Computed values

With transition-state theory on optB88-vdW//r²SCAN+rVV10, we obtain for the reaction MoCl5 → MoCl4* + Cl* on bare TiN(100) (1.16 nm² cell, gas at 10 Pa) (remark: r2SCAN+rVV10 missed its lab check on sticking probabilities; the product can fall back, so it assumes a further step that takes 1 s) a log10 of the net rate per site in s⁻¹, ignoring competing reactions (150 °C) of 2.8, a log10 of the net rate per site in s⁻¹, ignoring competing reactions (250 °C) of 2.9, a log10 of the net rate per site in s⁻¹, ignoring competing reactions (350 °C) of 2.5 and a log10 of the net rate per site in s⁻¹, ignoring competing reactions (450 °C) of 2.2. With transition-state theory on optB88-vdW//r²SCAN+rVV10, we obtain for the reaction [C4H9O3P]H* + MoF6 → [C4H9O3P]MoF5* + HF at a full inhibitor layer of butylphosphonic acid (bound by BuPO3H2 + OH* → PC4H10O3* + H2O; 3.4 per nm²), less one molecule per cell, on non-crystalline SiO2 with 4.1 surface OH groups per square nanometer (at a gas pressure of 10 Pa, in a 1.45 nm² simulation cell) (remark: not checked against measurements; a higher saddle may lie on the way; from a constrained structure, not a true saddle; one patch of a glass that a learned potential made; the products lie above the transition state; the separated products may be too high; the slab has a lower form; the top may be a constrained point on the way into the layer; with estimated vibrations) a log10 of the net rate per site in s⁻¹, ignoring competing reactions (250 °C) of 1.4, a log10 of the net rate per site in s⁻¹, ignoring competing reactions (400 °C) of 0.9 and a log10 of the net rate per site in s⁻¹, ignoring competing reactions (550 °C) of 0.6. With transition-state theory on r²SCAN+rVV10, we obtain for the reaction Hf(MeCp)2Me(OMe) → C14H19HfO* + H* (by C-H scission; Hf(MeCp)2Me(OMe) = methoxo(methyl)bis(methylcyclopentadienyl)hafnium) at a full inhibitor layer of butylphosphonic acid (bound by BuPO3H2 → PC4H10O3* + ½ H2; 5.4 per nm²) on clean W(110) surface (at a gas pressure of 10 Pa, in a 1.48 nm² simulation cell) (remark: not checked against measurements; from a constrained structure, not a true saddle; the final products' energy is unknown; the inhibitors move aside, over an unknown barrier; with estimated vibrations) a log10 of the net rate per site in s⁻¹, ignoring competing reactions (150 °C) of -87.7, a log10 of the net rate per site in s⁻¹, ignoring competing reactions (250 °C) of -71.8 and a log10 of the net rate per site in s⁻¹, ignoring competing reactions (350 °C) of -60.9. Calculations on the reaction Ru(dmbd)(CO)3 → RuC9H10O3(NH2)* (in which the surface's Si-N bond parts, with what it took from the surface in brackets; Ru(dmbd)(CO)3 = tricarbonyl(2,3-dimethylbutadiene)ruthenium) at a full inhibitor layer of acetic acid (bound by AcOH + NH2* → C2H3O2* + NH3; 4.3 per nm²) on amorphous Si3N4 with 4.3×10¹⁴ cm⁻² NH2 and 4.3×10¹⁴ cm⁻² NH (at a gas pressure of 10 Pa, in a 1.16 nm² simulation cell) with transition-state theory on rev-vdW-DF2//r²SCAN+rVV10 (remark: not checked against measurements; its edge-sharing tetrahedra may be unusually reactive; one patch of a glass that a learned potential made; the slab has a lower form; with estimated vibrations) yield a log10 of the net rate per site in s⁻¹, ignoring competing reactions (150 °C) of -17.2, a log10 of the net rate per site in s⁻¹, ignoring competing reactions (250 °C) of -14.6 and a log10 of the net rate per site in s⁻¹, ignoring competing reactions (350 °C) of -13.8. Calculations on the reaction [CH3S]* + MoCl5 → Cl* + [CH3S]MoCl4 at a full inhibitor layer of methanethiol (bound by MeSH + OH* → CH3S* + H2O; 4.5 per nm²), less one molecule per cell, on non-crystalline Al2O3 with 7.2 surface OH groups per square nanometer (at a gas pressure of 10 Pa, in a 1.11 nm² simulation cell) with transition-state theory on optB88-vdW//r²SCAN+rVV10 (remark: not checked against measurements; an unconfirmed saddle; one patch of a glass that a learned potential made; the slab has a lower form; with estimated vibrations) yield a log10 of the net rate per site in s⁻¹, ignoring competing reactions (250 °C) of 4.1, a log10 of the net rate per site in s⁻¹, ignoring competing reactions (400 °C) of 4.1 and a log10 of the net rate per site in s⁻¹, ignoring competing reactions (550 °C) of 4.0. Calculations on the reaction C4H10O3P* + H2O → BuPO3H2 + OH* at a full inhibitor layer of butylphosphonic acid (bound by BuPO3H2 + OH* → PC4H10O3* + H2O; 3.4 per nm²) on amorphous TiO2 with 4.1 OH per nm² (1.46 nm² cell, gas at 10 Pa) with transition-state theory on rev-vdW-DF2//r²SCAN+rVV10 (remark: r2SCAN+rVV10 missed its lab check on layers' densities and losses; an unconfirmed saddle; one patch of a glass that a learned potential made; the loss may only thin the layer; the products lie above the transition state; the saddle covers only an earlier part of the step; the saddle covers only part of the step; the top comes before the co-reactant splits; with estimated vibrations) yield a log10 of the net rate per site in s⁻¹, ignoring competing reactions (150 °C) of -13.1, a log10 of the net rate per site in s⁻¹, ignoring competing reactions (250 °C) of -10.2, a log10 of the net rate per site in s⁻¹, ignoring competing reactions (350 °C) of -8.3 and a log10 of the net rate per site in s⁻¹, ignoring competing reactions (450 °C) of -6.8. With transition-state theory on r²SCAN+rVV10, we obtain for the reaction [C5H4N]* + Ru(EtCp)2 → EtCp* + [C5H4N]Ru(EtCp)* (Ru(EtCp)2 = bis(ethylcyclopentadienyl)ruthenium) at a full inhibitor layer of pyridine (bound by pyridine → C5H4N* + ½ H2; 4.6 per nm²), less one molecule per cell, on clean Mo(110) surface (at a gas pressure of 10 Pa, in a 1.54 nm² simulation cell) (remark: not checked against measurements; from a constrained structure, not a true saddle; the final products' energy is unknown; with estimated vibrations) a log10 of the net rate per site in s⁻¹, ignoring competing reactions (150 °C) of -33.5, a log10 of the net rate per site in s⁻¹, ignoring competing reactions (250 °C) of -27.4 and a log10 of the net rate per site in s⁻¹, ignoring competing reactions (350 °C) of -23.2. Calculations on the reaction Ru(tmm)(CO)3 → Ru(tmm)(CO)3* (between the inhibitors; Ru(tmm)(CO)3 = tricarbonyl(trimethylenemethane)ruthenium) at a full inhibitor layer of isopropanol (bound by iPrOH → C3H7O* + ½ H2; 3.8 per nm²) on clean Ru(0001) surface (at a gas pressure of 10 Pa, in a 1.57 nm² simulation cell) with transition-state theory on optB88-vdW//r²SCAN+rVV10 (remark: not checked against measurements; from a constrained structure, not a true saddle; other bonds change too; the top may be a constrained point on the way into the layer; with estimated vibrations) yield a log10 of the net rate per site in s⁻¹, ignoring competing reactions (150 °C) of -11.1, a log10 of the net rate per site in s⁻¹, ignoring competing reactions (250 °C) of -9.2 and a log10 of the net rate per site in s⁻¹, ignoring competing reactions (350 °C) of -7.8. With transition-state theory on ωB97M-V//r²SCAN+rVV10, we obtain for the reaction Hf(NMe2)4 → HfC8H24N4(H)* (in which the surface's O-H bond parts, with what it took from the surface in brackets; Hf(NMe2)4 = tetrakis(dimethylamido)hafnium) at a full inhibitor layer of butanethiol (bound by BuSH + OH* → C4H9S* + H2O; 3.3 per nm²) on non-crystalline HfO2 with 6.7 surface OH groups per square nanometer (at a gas pressure of 10 Pa, in a 1.19 nm² simulation cell) (remark: not checked against measurements; one patch of a glass that a learned potential made; the product can fall back, so it assumes a further step that takes 1 s; with estimated vibrations) a log10 of the net rate per site in s⁻¹, ignoring competing reactions (150 °C) of 0.3, a log10 of the net rate per site in s⁻¹, ignoring competing reactions (250 °C) of -3.7 and a log10 of the net rate per site in s⁻¹, ignoring competing reactions (350 °C) of -6.4. With transition-state theory on ωB97M-V//r²SCAN+rVV10, we obtain for the reaction N-H* + MoO2Br2 → N-MoO2Br* + HBr on (3 NH2 + 1 NH3) per 4 top Al atoms on AlN(0001) (at a gas pressure of 10 Pa, in a 1.00 nm² simulation cell) (remark: r2SCAN+rVV10 missed its lab check on sticking probabilities; includes a surface proton's move; the adsorbed by-product has given its proton to another atom; the polar slab has an unscreened field) a log10 of the net rate per site in s⁻¹, ignoring competing reactions (150 °C) of -0.2, a log10 of the net rate per site in s⁻¹, ignoring competing reactions (250 °C) of -0.4, a log10 of the net rate per site in s⁻¹, ignoring competing reactions (350 °C) of -0.5 and a log10 of the net rate per site in s⁻¹, ignoring competing reactions (450 °C) of -0.6. Calculations on the reaction Ru(tmm)(CO)3 → Ru(tmm)(CO)2* + CO* (Ru(tmm)(CO)3 = tricarbonyl(trimethylenemethane)ruthenium) at a full inhibitor layer of 1,3-dimethylimidazol-2-ylidene (bound by IMe → C5H7N2* + ½ H2; 3.4 per nm²), less one molecule per cell, on clean Cu(111) surface (at a gas pressure of 10 Pa, in a 1.48 nm² simulation cell) with transition-state theory on rev-vdW-DF2//r²SCAN+rVV10 (remark: not checked against measurements; the inhibitors move aside, over an unknown barrier; the product can fall back, so it assumes a further step that takes 1 s; with estimated vibrations) yield a log10 of the net rate per site in s⁻¹, ignoring competing reactions (150 °C) of -17.0, a log10 of the net rate per site in s⁻¹, ignoring competing reactions (250 °C) of -16.3 and a log10 of the net rate per site in s⁻¹, ignoring competing reactions (350 °C) of -15.7. With transition-state theory on r²SCAN+rVV10, we obtain for the reaction Hacac → acac* + H* (by O-H scission; Hacac = acetylacetone (enol)) on Cu2O(100) with 5.6 bridging OH per nm² (a model of copper's native oxide) (1.43 nm² cell, gas at 10 Pa) (remark: this method missed its lab check on sticking probabilities; the product can fall back, so it assumes a further step that takes 1 s; with estimated vibrations) a log10 of the net rate per site in s⁻¹, ignoring competing reactions (150 °C) of -2.1, a log10 of the net rate per site in s⁻¹, ignoring competing reactions (250 °C) of -4.3, a log10 of the net rate per site in s⁻¹, ignoring competing reactions (350 °C) of -5.8 and a log10 of the net rate per site in s⁻¹, ignoring competing reactions (450 °C) of -6.8. Calculations on the reaction PCl3 → PCl2* + Cl* (opening one of the surface's Si-Si bonds) on Si(100) (2×1) reconstructed surface with every dimer atom capped by one H (at a gas pressure of 10 Pa, in a 1.18 nm² simulation cell) with transition-state theory on ωB97M-V//r²SCAN+rVV10 (remark: r2SCAN+rVV10 missed its lab check on sticking probabilities; with estimated vibrations) yield a log10 of the net rate per site in s⁻¹, ignoring competing reactions (150 °C) of -17.3, a log10 of the net rate per site in s⁻¹, ignoring competing reactions (250 °C) of -14.1, a log10 of the net rate per site in s⁻¹, ignoring competing reactions (350 °C) of -11.8 and a log10 of the net rate per site in s⁻¹, ignoring competing reactions (450 °C) of -10.2. With transition-state theory on HSE06-D3(BJ)//r²SCAN+rVV10, we obtain for the reaction OH* + Hacac → acac* + H2O (Hacac = acetylacetone (enol)) on hydroxylated m-ZrO2(-111) slab carrying 4.5 bridging OH per nm² (at a gas pressure of 10 Pa, in a 1.33 nm² simulation cell) (remark: r2SCAN+rVV10 missed its lab check on sticking probabilities; an upper limit; no saddle was found; with estimated vibrations) a log10 of the net rate per site in s⁻¹, ignoring competing reactions (150 °C) of 4.4, a log10 of the net rate per site in s⁻¹, ignoring competing reactions (250 °C) of 4.4, a log10 of the net rate per site in s⁻¹, ignoring competing reactions (350 °C) of 4.3 and a log10 of the net rate per site in s⁻¹, ignoring competing reactions (450 °C) of 4.3. With transition-state theory on r²SCAN+rVV10, we obtain for the reaction aniline → C6H6N* + H* (by C-H scission) on (0001) surface of cobalt with all fcc hollow sites occupied by hydrogen atoms (at a gas pressure of 10 Pa, in a 0.84 nm² simulation cell) (remark: this method missed its lab check on sticking probabilities; assumes that the H is carried off; with estimated vibrations) a log10 of the net rate per site in s⁻¹, ignoring competing reactions (150 °C) of -18.6, a log10 of the net rate per site in s⁻¹, ignoring competing reactions (250 °C) of -15.2, a log10 of the net rate per site in s⁻¹, ignoring competing reactions (350 °C) of -12.9 and a log10 of the net rate per site in s⁻¹, ignoring competing reactions (450 °C) of -11.2. With transition-state theory on optB88-vdW//r²SCAN+rVV10, we obtain for the reaction HfCl4 → HfCl3* + Cl* at a full inhibitor layer of butanethiol (bound by BuSH → C4H9S* + H*; 4.4 per nm²), less one molecule per cell, on bare NiSi(010), in the setting Pnma, whose b is the shortest axis (1.13 nm² cell, gas at 10 Pa) (remark: not checked against measurements; a higher saddle may lie on the way; other bonds change too; the product can fall back, so it assumes a further step that takes 1 s; the reference layer relaxed to a lower form; the slab has a lower form; with estimated vibrations) a log10 of the net rate per site in s⁻¹, ignoring competing reactions (150 °C) of -6.8, a log10 of the net rate per site in s⁻¹, ignoring competing reactions (250 °C) of -6.9 and a log10 of the net rate per site in s⁻¹, ignoring competing reactions (350 °C) of -7.8. With transition-state theory on rev-vdW-DF2//r²SCAN+rVV10, we obtain for the reaction O-H* + MoOCl4 → O-MoCl4(OH)* on a-MoO3 with 4.1 OH/nm² (Mo native oxide model) (at a gas pressure of 10 Pa, in a 1.46 nm² simulation cell) (remark: this method missed its lab check on sticking probabilities; an upper limit; from a constrained structure, not a true saddle; one patch of a glass that a learned potential made; the product can fall back, so it assumes a further step that takes 1 s; with estimated vibrations) a log10 of the net rate per site in s⁻¹, ignoring competing reactions (150 °C) of -15.1, a log10 of the net rate per site in s⁻¹, ignoring competing reactions (250 °C) of -14.8, a log10 of the net rate per site in s⁻¹, ignoring competing reactions (350 °C) of -14.6 and a log10 of the net rate per site in s⁻¹, ignoring competing reactions (450 °C) of -14.5. With transition-state theory on rev-vdW-DF2//r²SCAN+rVV10, we obtain for the reaction N-H* + PH2(tBu) → N-PH2* + isobutane (PH2(tBu) = (tert-butyl)phosphine) on amorphous Si2N2O surface model with NH2, OH and NH groups at respective areal densities of 1.7, 3.4 and 3.4 nm⁻² (at a gas pressure of 10 Pa, in a 1.18 nm² simulation cell) (remark: this method missed its lab check on sticking probabilities; its edge-sharing tetrahedra may be unusually reactive; one patch of a glass that a learned potential made; the slab has a lower form; with estimated vibrations) a log10 of the net rate per site in s⁻¹, ignoring competing reactions (150 °C) of -31.3, a log10 of the net rate per site in s⁻¹, ignoring competing reactions (250 °C) of -25.4, a log10 of the net rate per site in s⁻¹, ignoring competing reactions (350 °C) of -21.4 and a log10 of the net rate per site in s⁻¹, ignoring competing reactions (450 °C) of -18.5.